Within PET-OMat-S (machine-learned potential), Co₃Ti₂Si (cobalt titanium silicide) in P-3m1 is found to have a lowest optical-branch frequency at the BZ center (negative for an imaginary mode) of 150.9 1/cm.
Li₂Ge₂Te₃ in C2/m was studied in HSE06, where its calculated energy band gap equals 1.21 eV.
Within r²SCAN, the Nb-V-Mo compound Nb₂V₃Mo in R-3m (-2% equibiaxial strain in (0001)) (remark: doubtful: the average over energy may be far from the value at the Fermi level itself, and can even change the other way) is found to have a DOS within ~0.2 eV of E_F of 0.654 states/eV per atom.
rhombohedral perovskite lanthanum aluminate ([1-100]–[11-20] shear strain: +3.6%) was studied in r²SCAN, where its energy relative to the unstrained structure equals 5.200 meV per atom and its stress in shear equals 4.623 GPa.
Within HSE06, Li₃MoO₃H₃ in R3 (remark: doubtful) is found to have a directional harmonic mean hole mass ⟨1/m_h*⟩⁻¹ of 3.171 m_e.
27H-silicon carbide in P3m1 (uniaxially strained by +1% along [11-20]) was studied in rev-vdW-DF2, where its calculated minimum vertical band gap equals 3.084 eV. Experiment gives unstrained SiC (cubic, F-43m) a smallest direct gap of 6.0 eV (300 K).
Within PBEsol, Ti₅Se₄ (titanium selenide) in I4/m (at 2.5 GPa) is found to have a DOS within ~0.2 eV of E_F of 0.692 states/eV per atom.
Within evGW0@r2SCAN, Ge2Se5 in C2/m is found to have a calculated minimum vertical band gap of 1.643 eV.